Simulation summary

With Meep, on r2SCAN+U with the gap of HSE06, we obtain for orthorhombic yttrium chromite a wire-grid polarizer extinction ratio at 193 nm of 20.7 dB and a wire-grid polarizer transmittance at 193 nm of 28 %. Calculations on scandium(III) telluride in C2/m (gap: own, wavelength: 193, period: 100, width: 30, height: 150) with Meep, on r2SCAN+rVV10 yield a wire-grid polarizer extinction ratio at 193 nm of 19.8 dB and a wire-grid polarizer transmittance at 193 nm of 27 %. Calculations on Al4C2SeS in I-4 with Meep, on r2SCAN with the gap of HSE06 yield a wire-grid polarizer extinction ratio at 193 nm of 29.1 dB and a wire-grid polarizer transmittance at 193 nm of 30 %. Calculations on V12AuGa3 in Pmmm with Meep, on r2SCAN yield a wire-grid polarizer extinction ratio at 193 nm of 18.2 dB and a wire-grid polarizer transmittance at 193 nm of 29 %. Calculations on YMn2Pd9 in P4/mmm with Meep, on r2SCAN yield a wire-grid polarizer extinction ratio at 193 nm of 12.0 dB and a wire-grid polarizer transmittance at 193 nm of 25 %. With Meep, on r2SCAN+rVV10 with the gap of HSE06, we obtain for K3TiSe3 in C2/m a wire-grid polarizer extinction ratio at 193 nm of 24.4 dB and a wire-grid polarizer transmittance at 193 nm of 31 %. Calculations on Sb3Te2 in R-3m with Meep, on r2SCAN+rVV10 yield a wire-grid polarizer extinction ratio at 193 nm of 13.9 dB and a wire-grid polarizer transmittance at 193 nm of 25 %. Calculations on La2InO in Cmcm with Meep, on r2SCAN yield a wire-grid polarizer extinction ratio at 193 nm of 12.9 dB and a wire-grid polarizer transmittance at 193 nm of 25 %. With Meep, on r2SCAN+rVV10 with the gap of HSE06, we obtain for CsAuP in Cmce a wire-grid polarizer extinction ratio at 193 nm of 18.1 dB and a wire-grid polarizer transmittance at 193 nm of 27 %. Calculations on α-strontium germanate with Meep, on r2SCAN with the gap of HSE06 yield a wire-grid polarizer extinction ratio at 193 nm of 4.5 dB and a wire-grid polarizer transmittance at 193 nm of 74 %. Calculations on Ba3Si6O12N2 in P-3 with Meep, on r2SCAN with the gap of HSE06 yield a wire-grid polarizer extinction ratio at 193 nm of -0.1 dB and a wire-grid polarizer transmittance at 193 nm of 96 %. With Meep, on r2SCAN+rVV10 with the gap of HSE06, we obtain for half-Heusler ScNiSb a wire-grid polarizer extinction ratio at 193 nm of 18.8 dB and a wire-grid polarizer transmittance at 193 nm of 31 %.